Calculated properties

We ran r2SCAN on HSE06 geometries on the C(O)-F(O) complex in bixbyite In2O3 (charge 0, spin 1/2, about C1 symmetry, nucleus: In with 4 O at 2.11 to 2.23 Å and 1 C at 2.17 Å, 2.17 Å from the atom with the most spin) (remark: this charge is never the stable one; the sign means little, as η is near 1) and found that its quadrupole coupling eQVzz/h of ¹¹⁵In is -338 MHz.